GeTe₂, slab model of the (001) surface, approximately 12 Å thick, with Se on the outermost Te sites
functional: optB86b-vdW
electron affinity (EA): 4.9 eV